{"compound": "NiAs-type ScTe", "system": "substitutional antimony impurity at the scandium site, 1 in every 18 substituted", "method": "HSE06", "DOS near E_F (about ±0.4 eV) [states/eV per atom]": 0.522}
{"compound": "monoclinic Cu₄Ni₃Hf₂", "space_group": "No. 12", "method": "HSE06", "DOS near E_F (about ±0.4 eV) [states/eV per atom]": 0.330}